Simulation summary

r2SCAN gives near-interfacial O_i defect in an a-Al<sub>2</sub>O<sub>3</sub>/a-SiO<sub>2</sub> stack (layer: amorphous Al<sub>2</sub>O<sub>3</sub>, distance from interface 1: 2.7 Å, bonded atoms: 1 Al + 1 Si (charge 0), 3 Al (charge -2)) (remark: one site in one model; includes a wider rearrangement of the stack; the defect moves or rebonds away from this site; not converged with the cell's size; the same calculation in HSE06 missed its lab check) an E(0/-2) − E<sub>V</sub>, with E<sub>V</sub> of amorphous Al<sub>2</sub>O<sub>3</sub> of 0.32 eV.